Calculated properties

reaction Ir(MeCp)(chd)* → Ir(MeCp)* + chd* on Ir(111) precovered with 1.2 (MeCp) per nm², 1.61 nm² cell, chd: 1,3-cyclohexadiene by RPBE//rev-vdW-DF2 (remark: the path may rise further; any barrier to entering the layer is left out; only an estimate, as no saddle converged) → energy of the transition state relative to the gas-phase reactant 2.21 eV
decomposition of NH3* to NH2* + H* on the (10-15) surface of ruthenium precovered with ethylbenzene at 1.8 molecules per square nanometer, 1.69 nm² cell, PhEt: ethylbenzene by rev-vdW-DF2 (remark: this method missed its lab check on clean surfaces' barriers; any barrier to entering the layer is left out) → energy of the transition state relative to the gas-phase reactant 0.10 eV